Compound & Space group & Theory & Mean interatomic distance between aluminum and its 14 nearest neighbouring atoms [angstrom] & Mean interatomic distance between tin and its 14 nearest neighbouring atoms [angstrom] \\
\hline
Mo$_{10}$AlSn & #12 & r2SCAN & 2.928 & 2.941 \\